Computed values

Formula & Case & Functional & Nearest-neighbour distance d$_{NN}$ of Cu (neighbour: Ge), charge +1 [Å] \\
\hline
Ge (germanium) & Cu$_{\mathrm{i}}$ & DD-RSH-CAM & 2.45 \\